Calculated properties

H_i near the a-SiO2/1L-MoS2 interface, 0.4 Å into the monolayer MoS2 from interface 2, bonded to 1 O at charge +1, bonded to 1 S at charge -1
functional: TASK
remark: one site in one model; shallow levels aren't counted; its depth differs with its charge
charge state of lowest formation energy for E_F at the MoS2 monolayer VBM: 1 e
stable charge state with the Fermi level at the conduction band minimum of monolayer MoS2: -1 e